Zn₈I₂O₁₅ (space group No. 162) / a learned potential, at 300 K with vibrations, on a structure that the potential relaxed and DFT didn't / MLIP atomic volume at room temperature with phonon contributions 10.66 Å3/atom